DFT results

With HSE06 on r2SCAN geometries, we obtain for an O atom (bonded to 1 In and 2 Ga; 3.98 Å from the defect) at an O vacancy (charge 0; the missing O was bonded to 1 Ga and 3 Zn; nearest metals Zn at 1.5 Å, Zn at 1.6 Å, Zn at 1.6 Å, Ga at 2.7 Å and In at 3.5 Å) in amorphous In-Ga-Zn oxide (In:Ga:Zn = 1:2:1) (remark: such values missed their lab check; a learned potential made the glass) a ¹⁷O C_Q of 5.38 MHz.
Calculations on a freestanding polar orthorhombic (Pmn2_1) HfO₂ (101) slab with 5 cation layers (planes indexed in a 3.4 Å × 5.1 Å × 3.8 Å cell, no surface passivation, +/− faces refer to the polarization as cleaved) with r2SCAN+rVV10 (remark: not checked against measurements; the film left that phase as it relaxed, and what it became depends on the search) yield an average bond length d_avg of O coordinated to 2 metal atoms at the surface with positive polarization charge of 2.02 angstrom, an average Bader charge on O atoms bonded to 2 cations at the positively polarized surface of -1.27 e, an average bond length d_avg of O coordinated to 3 metal atoms at the surface with positive polarization charge of 2.05 angstrom, an average Bader charge on O atoms bonded to 3 cations at the positively polarized surface of -1.28 e, an average bond length d_avg of O coordinated to 4 metal atoms at the surface with positive polarization charge of 2.23 angstrom and an average Bader charge on O atoms bonded to 4 cations at the positively polarized surface of -1.36 e.
With ωB97M-V//r2SCAN+rVV10, we obtain for the reaction SnH* + 3 F* → Sn vacancy + SnHF3(g) at a top Sn atom (originally bonded to 5 O and 1 F) on fluorinated rutile SnO₂(110) slab with 9.3 surface F per nm² (surface area of 1.29 nm² per cell) (remark: not checked against measurements; a state may be metastable; sensitive to the slab's thickness) a desorption energy (E_des) of the etch product of 5.65 eV.
Calculations on the reaction [C2H3O2]* + HfCp2Cl2 → Cl* + [C2H3O2]Hf(C5H5)2Cl (HfCp2Cl2 = dichlorobis(cyclopentadienyl)hafnium) at a full inhibitor layer of acetic acid (bound by AcOH + NH2* → C2H3O2* + NH3; 4.3 per nm²) on amorphous Si3N4 with 4.3 NH2 and 4.3 NH per nm² (1.16 nm² cell, gas at 10 Pa) with transition-state theory on optB88-vdW//r2SCAN+rVV10 (remark: not checked against measurements; from a constrained structure, not a true saddle; its edge-sharing tetrahedra may be unusually reactive; one patch of a glass that a learned potential made; the slab has a lower form; with estimated vibrations) yield an Arrhenius parameter E_a for the rate constant from the adsorbed state at 250 °C of 2.44 eV, a log10 k_fwd (k_fwd in s⁻¹, adsorbed reactant) at 250 °C of -12.1 and a lg of the reactive collision probability at the surface at 250 °C of -20.1.
With HSE06+D3(BJ)//r2SCAN+rVV10, we obtain for Al_6/1T-PtSe₂ (monolayer) (best structure from the search, no reaction with the substrate) (remark: the same calculation in r2SCAN+rVV10 missed its lab check; a larger cell may hold a lower, longer shape; rests on an intact structure that is metastable against reacting with the surface) an island binding energy per atom with respect to well-separated adatoms (> 0 if bound) of 0.77 eV, an E_b = (E_slab + n E_atom − E_cluster/slab)/n of 2.72 eV and an E_4 + E_2 − E_N (adsorbed clusters, N the total number of atoms) of 2.05 eV.
Calculations on a freestanding 0.78 nm thick membrane with (001) surface orientation, made of MoSi₂ [I4/mmm] (6-atomic-layer slab, Si-terminated on both sides, unrelaxed spacing of 1.29 Å to the subsurface Mo layer, ordered O adlayer of 9.7 atoms/nm² on the top surface) with DFT (r2SCAN) (remark: partly reconstructed from the ideal cut) yield a density of states at the Fermi energy per conductor atom of 0.309 states/(eV atom).
With r2SCAN+rVV10, we obtain for ZrO₂ in the tetragonal P42/nmc phase with 6.25% silicon substitution on the cation sublattice (in-plane lattice fixed to the polar phase's (001) plane at -2% biaxial strain, most stable orientation of this phase, one Zr₃₀Si₂O₆₄ special quasirandom structure) (remark: this method missed its lab check) a mean strain-clamped static permittivity, electronic plus ionic of 34.3, a static relative permittivity perpendicular to the film plane, strain held fixed, 4-fold axis lying in the plane of 42.6, a minimum principal static dielectric constant (clamped, constant strain) of 19.5, an intermediate principal static dielectric constant (strain-clamped) of 39.2 and a maximum principal static dielectric constant, strain-clamped of 44.2.
Calculations on the surface reaction Ir(CH₃)(CO)₃_ads → Ir(CO)₃_ads + CH₃_ads at the Al/Ir-terminated (110) surface of IrAl with harmonic transition-state theory on RPBE//rev-vdW-DF2 yield a decadic logarithm of the forward rate coefficient in s⁻¹ at 200 °C of 0.6, a decadic logarithm of the forward rate coefficient in s⁻¹ at 300 °C of 2.7, a decadic logarithm of the forward rate coefficient in s⁻¹ at 400 °C of 4.3 and a lg(k_rev/s⁻¹) at 300 °C, site-normalised, unit coverages of 0.0.
Calculations on WSi₂ [I4/mmm] (C11b phase, under uniaxial compressive stress along [001]) with DFT (r2SCAN) (remark: past the first instability in r2SCAN) yield a minimum Christoffel stiffness over all directions and polarizations (18% strain in compression) of 16.2 GPa, a minimum Christoffel stiffness over all directions and polarizations (20% strain in compression) of -59.6 GPa and a minimum Christoffel stiffness over all directions and polarizations (30% strain in compression) of -331.9 GPa.
Calculations on a Ga atom (bonded to 4 O; 3.62 Å from the defect) at interstitial H (charge -1; as H on metal; nearest metals Ga at 1.5 Å, Zn at 2.7 Å, Ga at 2.8 Å, Ga at 3.0 Å and In at 3.0 Å) in amorphous InGaZnO₄ with a low mass density of 5.24 g cm⁻³ with LAK on r2SCAN geometries (remark: such values missed their lab check; a learned potential made the glass; usually not the lowest form at this charge) yield a C_Q(⁷¹Ga) of 20.4 MHz.
With r2SCAN+rVV10, we obtain for a surface Ru atom (bonded to 9 Ru, and to N of the adsorbate; 0.2 Å above the adsorbate-free surface's top heavy atom; one of 3 alike) beside intact adsorbed HfCp(NMe2)3 on Ru(0001) (clean surface) (0.99 nm⁻² coverage) a d_min(Ru–Ru) of 2.65 angstrom, a d_max(Ru–Ru) of 2.83 angstrom and a distance from surface Ru to the bonded N atom of the adsorbate of 2.20 angstrom.
Calculations on a Zn atom (neighbours O at 1.99, 1.99, 2.07, 2.16 and 2.43 Å; nearest metal Ga at 2.75 Å) in amorphous oxide with a metal composition of In:Ga:Zn = 2:2:1 (defect-free, melt-quenched sample 6) with r2SCAN ΔSCF (remark: not checked against measurements; a learned potential made the glass) yield an E_B(Zn 2p) − ⟨E_B(Zn 2p, defect-free film)⟩ of 0.16 eV.
With transition-state theory on r2SCAN+rVV10, we obtain for tetrakis(dimethylamido)hafnium adsorbed on a full inhibitor layer of 1-octanethiol (bound by OctSH → C8H17S* + ½ H2; 6.1 per nm²) on bare Cu(111) slab (supercell area 1.48 nm², p_gas = 10 Pa) (remark: not checked against measurements; with estimated vibrations) a log10(θ) at adsorption-desorption equilibrium for the intact molecule, 250 °C, reactions ignored of -11.4.
Calculations on the Si primary knock-on atom (PKA) in SiC [P6₃mc] (4H polytype, PKA on one of the inequivalent sites with 4 C nearest neighbors, 192-atom supercell at 0 K, recoil toward a bonded neighbor about 3° off that bond axis, 3° from the closest bond direction, 109° from the c axis, impact parameter 0.1 Å with the C atom 1.9 Å ahead, single trajectory at a PKA energy of 22.6 eV) with RPBE on r2SCAN geometries (remark: not checked against measurements) yield an excess potential energy ΔE_pot over the pristine lattice at the trajectory's highest-energy snapshot of 17.00 eV.
With hybrid DFT (HSE06), we obtain for V_O with added Cl near the a-Al₂O₃/a-InGaZnO₄ interface (0.2 Å from interface 1 on the amorphous InGaZnO₄ side) (remark: one site in one model) a spin-only total magnetic moment of the supercell, charge state +1 of 0.00 μ_B, a minimum bond length at the Cl atom (Cl–Zn bond), charge state +1 of 2.31 angstrom and an IAO-based partial atomic charge on Cl at total charge +1 of -0.28 e.
With RPBE//rev-vdW-DF2, we obtain for CH₃NCH₂ adsorbed on the Hf/N-terminated HfN(100) surface (remark: the same calculation in rev-vdW-DF2 missed its lab check on binding energies; the program warned about an electronic state) an adsorption free energy in the harmonic approximation at 200 °C and 10 Pa of -0.10 eV, an adsorption free energy in the harmonic approximation at 300 °C and 10 Pa of 0.16 eV and an adsorption free energy in the harmonic approximation at 400 °C and 10 Pa of 0.42 eV.
With CCSD(T)//ωB97X-D3(BJ), we obtain for the dipolar dissociation (DD) channel e⁻ + TeOCl → Cl⁻ + [TeO]⁺ + e⁻ (gas phase) (remark: not checked against measurements) a thermodynamic energy threshold E_thr at 0 K of 8.14 eV.
Calculations on a substrate-free ZrO₂ film with a thickness of 8 cation layers, cut parallel to the (100) plane of the polar Pca21 crystal (polar axis along c, 2 H₂O adsorbed on each surface per 26 Å² cell) with r2SCAN+rVV10 (remark: not checked against measurements) yield a layer-averaged cation Bader charge (cation layer 1 from the surface, mean of top and bottom) of 2.67 e, a layer-averaged cation Bader charge (cation layer 2 from the surface, mean of top and bottom) of 2.68 e, a layer-averaged cation Bader charge (cation layer 3 from the surface, mean of top and bottom) of 2.68 e and a layer-averaged cation Bader charge (cation layer 4 from the surface, mean of top and bottom) of 2.68 e.
With B2GP-PLYP-D3(BJ)//ωB97X-D3(BJ), we obtain for the gas-phase dissociative ionization e⁻ + GaH(NMe2)2 → GaH(NMe2) + NMe2⁺ + 2 e⁻ (remark: not checked against measurements; a ground state's spin is unsure; the ion is taken intact, though it has a lower isomer) a thermodynamic energy threshold E_thr at 0 K of 12.06 eV.
Calculations on an isolated Mo adatom on Cl-passivated Si(111) with one Cl per top-layer Si atom with r2SCAN+rVV10 (remark: this method missed its lab check on barriers; the search for paths was incomplete; a lower route may have been missed; a saddle lies slightly off the traced path; it has partly or wholly broken a bond of the surface; assumes that the spin changes freely along the path) yield a ΔE_hop, easy direction of 0.786 eV.
With DFT (PBEsol), we obtain for the band of the antisymmetric Al-N stretch of NH bonded to three Al (mixed with the skeletal bend at NH bonded to three Al; skeletal bend at Al bonded to F and three N; 7 modes per cell) on AlN(10-10), with one F on each top Al and one H on each top N (0.9 nm² cell) a mean harmonic wavenumber weighted by IR intensity of 638 cm^-1.
With r2SCAN+rVV10, we obtain for the 6-cation-layer CeO₂(100) slab (fluorite, Fm-3m) in vacuum (29 Å² surface cell, 2 H₂O added to each of the top and bottom faces) (remark: not checked against measurements) a layer-averaged cation Bader charge (cation layer 1 from the surface, mean of top and bottom) of 2.43 e, a layer-averaged cation Bader charge (cation layer 2 from the surface, mean of top and bottom) of 2.38 e and a layer-averaged cation Bader charge (cation layer 3 from the surface, mean of top and bottom) of 2.38 e.
Calculations on trimethyl(pyrrolidino)silane adsorbed on bare θ-TaN(0001), ending in Ta (coverage 1.12 per nm², intact) with r2SCAN+rVV10 (remark: this method missed its lab check; the surface is metastable, as it has a lower form; at best metastable, as a reacted form is lower in r2SCAN+rVV10) yield an E_ad (negative values indicate attraction to the surface) of -1.28 eV.
Calculations on the reaction Ru(CH3C(O)CC(CH3)O)* → Ru* + CH3C(O)CC(CH3)O* on Ru/Si-terminated CsCl-type RuSi(110) with rev-vdW-DF2 (remark: the saddle has no imaginary mode on a rigid slab) yield a Ru-C bond length in the transition state (breaking bond) of 2.74 angstrom, a Bader charge on the adsorbate in the transition state (net) of -1.88 e and a ΔE_ZPE‡ for the forward reaction of 0.01 eV.
Calculations on diffusion of the Si vacancy along the coincidence interface of Si-terminated NiSi2(111) with Si-terminated 3C-SiC(111) (9:13 surface unit cells, twist angle 13.9°, in-plane strain in SiC of 2.9% and 2.9%) with RPBE (remark: the same calculation in r2SCAN missed its lab check; an idealized interface) yield an energy barrier to migration along [1̄01] of 1.10 eV, an energy barrier to migration along [12̄1] of 1.10 eV, a lowest-direction migration energy relative to bulk of -0.10 eV and a migration barrier in the easiest direction minus the bulk's, plus the segregation energy of -0.04 eV.
Calculations on wurtzite AlN with Mg replacing Al at the 180° domain wall on (213̄0) (IDB*-type boundary kinked every 2½ cells, advancing by displacement of its kinks, defect in the -1 charge state, 82 Å² of wall per defect) with HSE06 on r2SCAN+rVV10 geometries (remark: not checked against measurements; uncorrected for its images' field, which can attract the wall) yield a migration barrier for the domain-wall step through the defect, easier direction of 0.900 eV, a harder-direction activation barrier for a domain-wall step across the defect of 0.908 eV, an overall activation energy for the domain wall to cross the defect, easier direction of 1.112 eV and an overall barrier to wall passage through the defect, higher-barrier direction of 1.169 eV.
Calculations on gaseous Sb(SH)3 (name: tris(sulfanyl)antimony) with ωB97X-D3(BJ) yield a shortest centre–ligand Sb–S bond distance of 2.394 angstrom, a longest center-to-ligand Sb–S distance of 2.401 angstrom, a min ∠S-Sb-S of 89 degrees and a largest angle subtended at Sb by two S atoms of 101 degrees.
With DFT (r2SCAN), we obtain for an O atom (bonded to 1 In, 1 Ga and 1 Zn; 2.80 Å from the defect) at interstitial H (charge -1; as H on metal; nearest metals Zn at 1.6 Å, Zn at 1.7 Å, Zn at 2.9 Å, Ga at 3.2 Å and In at 3.5 Å) in amorphous oxide with a metal composition of In:Ga:Zn = 1:1:4 (remark: such values missed their lab check; a learned potential made the glass; usually not the lowest form at this charge; includes a lasting rearrangement of the glass) a ¹⁷O C_Q of 3.70 MHz and an electric field gradient asymmetry parameter of 0.48.
With r2SCAN+rVV10//rev-vdW-DF2, we obtain for CH₃CH_ads → CH₂CH_ads + H_ads on aluminum-terminated theta-phase CuAl₂(001) (remark: the same calculation in rev-vdW-DF2 missed its lab check) an energy barrier for the surface reaction from the adsorbed initial state of 1.41 eV.
Calculations on one H2O molecule in non-crystalline SiO₂ with 1 mol of OH per 6 mol of Si (simulation cell Si₃₆O₇₅H₆) (transition state at a single cell's bottleneck: centre to nearest atom of the empty glass 2.13 Å, ring composition 12 Si and 12 O, shortest guest–glass separation H···O 1.93 Å) with r2SCAN+rVV10 (remark: the glass is a bond-switching model; a lower path may be missing) yield a 7th largest harmonic wavenumber of the guest species with the host immobilized of 310 cm^-1 and a 8th largest harmonic wavenumber of the guest species with the host immobilized of 210 cm^-1.
Calculations on hexamethyldisilazane adsorbed on methylated amorphous SiO2 (a model of SiOCH), with 2.8 Si-CH3 and 1.4 OH per nm² (1.45 nm² cell) with transition-state theory on HSE06-D3(BJ)//r2SCAN+rVV10 (remark: not checked against measurements; one patch of a glass that a learned potential made; the slab may have a lower form) yield an activation energy for molecular desorption from the Arrhenius equation at 250 °C of 1.04 eV, a lg(k_des/s⁻¹), molecular desorption, T = 150 °C of 6.4, a lg(k_des/s⁻¹), molecular desorption, T = 250 °C of 8.8, a lg(k_des/s⁻¹), molecular desorption, T = 350 °C of 10.4 and a lg(k_des/s⁻¹), molecular desorption, T = 450 °C of 11.5.
With scalar-relativistic ωB97M-V, we obtain for an isolated neutral Mn–Nb atom pair (zero of energy at infinitely separated atoms, lowest electronic state obtained) (remark: not checked against measurements) an interatomic potential at 0.25 Å of 10463.8 eV, an interatomic potential at 0.3 Å of 6893.9 eV, an interatomic potential at 0.35 Å of 4586.5 eV, an interatomic potential at 0.4 Å of 3189.8 eV, an interatomic potential at 0.45 Å of 2289.0 eV and an interatomic potential at 0.5 Å of 1673.2 eV.